First-principles data

Calculations on a neutral Cu antisite on the Si site (CuSi) in Han purple (BaCuO6Si2) (I4/mmm, No. 139) (supercell of 40 atoms) with r2SCAN+D4 (remark: doubtful: the moment doesn't fit the electron count, so bands are partly filled on this k-mesh) yield a net spin moment of the cell of 2.876 μB and a largest spin moment on one atom of 0.677 μB.